crystal	case	method	remark	ionisation energy (from the bulk band edge, mean of both faces) [eV]
M-phase (P21/c) HfO2 (-111) film with 6 layers of metal ions and vacuum on both sides	zero adsorbate coverage	one-shot HSE06 on r²SCAN+rVV10 orbitals and geometries	this method missed its lab check; the k-mesh can miss a band edge	8.02